Calculated properties

* Sc₂SnSe₆ (P3̄1m): r²SCAN+rVV10 magnetization M 0.00 μB per atom
* Sc3NbBe4Si4 (P-3m1): r²SCAN shear modulus G 99 GPa, Young modulus 233 GPa
* OsW2Te4 (P-1), temperature: 600, bands: hse06, carriers: holes, doping: 19: strained cells' levels (r²SCAN, without spin-orbit coupling) hole deformation potential Ξ_h 1.7 eV
* Li₂Ca(O₂)₂ (C2/m): r²SCAN+rVV10 shear modulus G 38 GPa, Young modulus 101 GPa
* Pd₆SiSb₂ (P6̄2m): r²SCAN, for the best-conducting or the mean polarisation (remark: above a zero of ε1 at 0.70 eV that is too damped to count) lowest plasmon energy (best-conducting or mean polarization) 17.91 eV
* Cu₂BeSnTe₄ (I4̄): Boltzmann equation in r²SCAN+rVV10 off-diagonal fraction κ_OD/κ_L at 300 K (BTE, r2SCAN) 0.57 %, anisotropy factor κ_lat(max)/κ_lat(min) at T = 300 K from the BTE with the r2SCAN meta-GGA 1.17, worst-direction phonon thermal conductivity k_ph at 300 K (Boltzmann transport, r2SCAN) 8.39 W/(m K), mean fractional phonon linewidth at T = 300 K from r²SCAN Boltzmann transport calculations 1.01 %, average lattice thermal conductivity at 300 K from the Boltzmann transport equation with r2SCAN 9.36 W/(m K)
* NaSnP (P6₃mc): r²SCAN+rVV10 average volume per atom 25.1 Å^3/atom
* CsFe₄Te₄ (C2/m): r²SCAN+DMFT at 600 K with a fixed double counting, paramagnetic, with an assumed rate for phonons DMFT resistivity at 600 K 793 μΩ cm, DMFT thermopower in the paramagnetic state at 600 K -16 μV/K
* ordered Mg₀.₁₂₅Zn₀.₈₇₅Te (F4̄3m): the Wannier-Mott model (on r²SCAN's masses and permittivity) (remark: by the Wannier-Mott model) calculated excitonic binding energy entering the optical bandgap 0.02 eV
* LiCaMgSbTe (P3m1): TASK calculated TASK band gap indirectness (E_dir − E_g) 0.93 eV
* In₃Ge(PF₆)₃ClF (P1): r²SCAN shear modulus G 3 GPa, Young modulus 9 GPa
* Mg₂Sb₂Te₅ (P3̄m1): rev-vdW-DF2 average volume per atom 30.1 Å^3/atom
* YSiS (P31m): r²SCAN, from the optical spectrum Drude plasma frequency 2.44 eV
* SnSeS (P3̄m1): HSE calculated direct gap E_g^dir 1.73 eV
* Zr₄Tc (I4/m), spin-orbit: if heavy: r²SCAN with the coupling to phonons r2SCAN electronic specific heat coefficient γ, including any spin-orbit correction 19.37 mJ/(mol K²)
* LiBe2GaTe4 (I-42m): HSE calculated direct gap E_g^dir 2.88 eV
* ordered GeTe₀.₇₅S₀.₂₅ (R3̄m): r²SCAN+rVV10 shear modulus G 19 GPa, Young modulus 47 GPa
* Bi2ZrTiO7 (P41): r²SCANh static dielectric constant 40.1
* M′-type NdTaO₄: r²SCAN+rVV10 formation energy per atom -3.56 eV atom⁻¹
* Ba₈AgP₅ (P222₁), temperature: 300: r²SCAN+rVV10 r2SCAN BTE lattice thermal conductivity along c at 300 K 0.98 W/(m K)
* ordered Ta₁.₂₅Nb₀.₇₅O₃ (R3): HSE formation energy per atom -2.50 eV atom⁻¹
* BeSiPON3 (P21/m): r²SCAN average volume per atom 9.5 Å^3/atom
* ordered GeSe₀.₇₅S₀.₂₅ (P1̄): r²SCAN+D4 magnetization M 0.00 μB per atom
* ordered GeSb₀.₅As₁.₅ (P3m1): Meep, on r²SCAN+rVV10 WGP extinction ratio at 365 nm 59.0 dB, wire-grid polarizer transmittance at 365 nm 57 %